First-principles data

An ordered alloy formed by replacing 1 out of every 8 In atoms with Be in indium phosphide in F$\bar{4}$3m, no. 216 (electrically neutral F$\bar{4}$3m cell of In$_7$BeP$_8$, tensile test along [111], fully relaxed apart from the imposed strain) was studied in r²SCAN, where its strain perpendicular to both the pulling direction and [1$\bar{1}$0] at 1% axial extension equals -0.3 %, its strain perpendicular to both the pulling direction and [1$\bar{1}$0] at 2.5% axial extension equals -0.7 %, its strain perpendicular to both the pulling direction and [1$\bar{1}$0] at 5% axial extension equals -1.2 %, its strain perpendicular to both the pulling direction and [1$\bar{1}$0] at 7.5% axial extension equals -1.7 %, its strain perpendicular to both the pulling direction and [1$\bar{1}$0] at 8.8% axial extension equals -1.9 % and its strain perpendicular to both the pulling direction and [1$\bar{1}$0] at 10% axial extension equals -2.0 %. SiC in P63mc (6H polytype, in tension along [10-10], other stresses relaxed) was studied in r²SCAN, where its [$\bar{1}$2$\bar{1}$0] lateral strain at a longitudinal tensile strain of 1% equals -0.2 %, its [$\bar{1}$2$\bar{1}$0] lateral strain at a longitudinal tensile strain of 2.5% equals -0.4 %, its [$\bar{1}$2$\bar{1}$0] lateral strain at a longitudinal tensile strain of 5% equals -0.8 %, its [$\bar{1}$2$\bar{1}$0] lateral strain at a longitudinal tensile strain of 7.5% equals -1.0 %, its [$\bar{1}$2$\bar{1}$0] lateral strain at a longitudinal tensile strain of 10% equals -1.2 % and its [$\bar{1}$2$\bar{1}$0] lateral strain at a longitudinal tensile strain of 12.5% equals -1.3 %. zinc oxide in P6$_3$mc, no. 186 (B4 phase, fixed isotropic pressure 4 GPa, tensile axis [0001], all other stresses relaxed, hydrostatic state as the reference for stress and strain) was studied in r²SCAN, where its [2$\bar{1}$$\bar{1}$0] lateral strain at a longitudinal tensile strain of 15% equals -4.4 %, its [2$\bar{1}$$\bar{1}$0] lateral strain at a longitudinal tensile strain of 17.5% equals -4.8 %, its [2$\bar{1}$$\bar{1}$0] lateral strain at a longitudinal tensile strain of 18.8% equals -4.7 %, its [2$\bar{1}$$\bar{1}$0] lateral strain at a longitudinal tensile strain of 20% equals -4.6 %, its [2$\bar{1}$$\bar{1}$0] lateral strain at a longitudinal tensile strain of 21.2% equals -4.2 % and its [2$\bar{1}$$\bar{1}$0] lateral strain at a longitudinal tensile strain of 22.5% equals 0.5 %. Within r²SCAN, silica in P4$_2$/mnm, no. 136 (rutile structure, uniaxial tensile stress along [001]) is found to have a strain perpendicular to both the pulling direction and [100] at 15% axial extension of -3.6 %. Within r²SCAN, platinum dialuminide in Fm$\bar{3}$m, no. 225 (fluorite structure, [100] tension at a constant hydrostatic pressure of 8 GPa, other stress components relaxed, stress and strain relative to the hydrostatic state) (remark: past the first instability in r2SCAN) is found to have a strain perpendicular to both the pulling direction and [010] at 10% axial extension of -3.9 %, a strain perpendicular to both the pulling direction and [010] at 12.5% axial extension of -4.9 %, a strain perpendicular to both the pulling direction and [010] at 15% axial extension of -5.8 %, a strain perpendicular to both the pulling direction and [010] at 17.5% axial extension of -6.6 %, a strain perpendicular to both the pulling direction and [010] at 20% axial extension of -7.4 % and a strain perpendicular to both the pulling direction and [010] at 22.5% axial extension of -8.1 %. An ordered alloy formed by replacing 1 out of every 16 Cu atoms with Rh in copper in Fm$\bar{3}$m, no. 225 (neutral Cu$_{15}$Rh cell of space group Im-3m, uniaxial tension along [110], other stress components relaxed) was studied in r²SCAN, where its strain perpendicular to both the pulling direction and [001] at 1% axial extension equals 0.1 %, its strain perpendicular to both the pulling direction and [001] at 2.5% axial extension equals 0.4 %, its strain perpendicular to both the pulling direction and [001] at 5% axial extension equals 0.9 %, its strain perpendicular to both the pulling direction and [001] at 6.2% axial extension equals 1.3 %, its strain perpendicular to both the pulling direction and [001] at 7.5% axial extension equals 1.7 % and its strain perpendicular to both the pulling direction and [001] at 8.8% axial extension equals 2.2 %. An ordered alloy formed by replacing 1 out of every 8 Ga atoms with Ge in gallium nitride in P6$_3$mc, no. 186 (wurtzite phase, neutral Ga$_7$GeN$_8$ cell with P3m1 symmetry, under uniaxial tensile stress in the [0001] direction) was studied in r²SCAN (remark: run without spin, though a magnetic state lies lower at the highest stress), where its [2$\bar{1}$$\bar{1}$0] lateral strain at a longitudinal tensile strain of 11.9% equals -1.9 %, its [2$\bar{1}$$\bar{1}$0] lateral strain at a longitudinal tensile strain of 12.5% equals -2.0 %, its [2$\bar{1}$$\bar{1}$0] lateral strain at a longitudinal tensile strain of 13.1% equals -2.0 %, its [2$\bar{1}$$\bar{1}$0] lateral strain at a longitudinal tensile strain of 13.8% equals -2.0 %, its [2$\bar{1}$$\bar{1}$0] lateral strain at a longitudinal tensile strain of 14.4% equals -2.0 % and its [2$\bar{1}$$\bar{1}$0] lateral strain at a longitudinal tensile strain of 15% equals -2.0 %. An ordered alloy formed by replacing 1 out of every 16 Mo atoms with W in molybdenum in Im$\bar{3}$m, no. 229 (uncharged Mo$_{15}$W ordered cell, symmetry Pm-3m, pulled along [100] under uniaxial stress) was studied in r²SCAN, where its strain perpendicular to both the pulling direction and [010] at 15% axial extension equals -4.1 %.